First-principles data

At the HSE level, Ba8RhAs3Br4 in R-3m, rhombohedral shows a computed energy band gap of 1.90 eV.
At the r2SCAN+U+rVV10 shifted to the HSE06 gap level, C4H20MnN4O18V6 in P-1, triclinic shows a direct optical absorption onset E_onset at 1 μm⁻¹ of 2.93 eV, a computed excess of the optical onset over the energy gap of 0.07 eV, a direct optical absorption onset E_onset at 10 μm⁻¹ of 4.58 eV, a direct absorption coefficient at 589 nm of 0.00 per μm and an ideal PCE at 0.5 μm absorber thickness (direct transitions only) of 5.1 %.
According to r²SCAN, cubic perovskite rubidium zinc fluoride in Pm-3m, cubic has an E_above_hull of 0.0 meV per atom, a cohesion energy of 3.79 eV/atom and a theoretical density of 4.98 g/cc.
At the r²SCAN level, CuNiSbS4 in Imma, orthorhombic shows a per-atom electron population of the occupied Sb(5p) states of 2.4, a per-atom electron population of the occupied S(3p) states of 4.7 and an occupied S 3p band centre relative to the VBM of -3.65 eV.
According to r²SCAN, calcium scandium germanate in Ia-3d, cubic has a bulk modulus B_0 of 131 GPa.
At the r²SCAN level, thallium zinc phosphate in P21, monoclinic shows an E(VB) − E(VB−1) of 0.00 eV.
At the r²SCAN level, MgRuO4 in P2/c shows an average electron effective mass of 3.40 m₀.
According to r²SCAN, NiRuGe in Cm has a CIELAB lightness L* of 80, an a* value of 0.00, a b* of 5 and a C* of 5.
At the r²SCAN level, CaLaNi2Ge4 in Amm2, orthorhombic shows an optical reflectivity R at 450 nm of 41 %, an optical reflectivity R at 550 nm of 44 %, an optical reflectivity R at 633 nm of 45 % and an optical reflectivity R at 650 nm of 45 %.
At the r²SCAN level, Ba2Au2In in Cmmm, orthorhombic shows a wavelength of the dip in reflectivity of 550 nm and a dip reflectance of 38 %.
At the r2SCAN+U level, NpAm6O12 in R-3 shows a saturation magnetization of 1.50 T and a P(E_F) of 100 %.
According to r²SCAN, Mg3Ni2CuIn3 in P-62m has a d_NN(Mg–Cu) of 2.61 Å, a d_NN(Mg–Ni) of 2.71 Å and a d_NN(Ni–In) of 2.81 Å.
According to r2SCAN+rVV10, C23H28NO3P in P1, triclinic has a d_NN(C–H) of 1.08 Å, a nearest-neighbour C–C distance of 1.21 Å, a d_NN(C–N) of 1.34 Å, a d_NN(C–O) of 1.46 Å and a d_NN(P–O) of 1.46 Å.
At the r²SCAN level, Y2(CN2)NCl in Cmmm, orthorhombic shows a ΔH_f of -1.58 eV/atom.
According to r2SCAN + SOC, cubic lanthana in Ia-3, cubic has a r2SCAN-calculated gap including spin-orbit effects of 3.87 eV. In experiments on La2O3 (C-form, Ia-3), the optical gap is 5.6 eV (film, onset of strong absorption, UV absorption edge).
According to r²SCAN, Ba3Au8 in Immm, orthorhombic has a ΔH_f of -0.67 eV/atom.